DFT results

Sc$_{2}$Si$_{2}$O$_{7}$ (P2$_{1}$/c), partner: Ag(001), face: (0 1 0) | r2SCAN+rVV10 | r2SCAN+rVV10 work of adhesion W$_{ad}$ with Ag(001): 0.57 J/m² | adhesion-to-cohesion ratio for contact with silver (001) at the r²SCAN-rVV10 level: 0.22 | excess energy per unit area of the interface with silver (001) at the r²SCAN+rVV10 level: 1.98 J/m²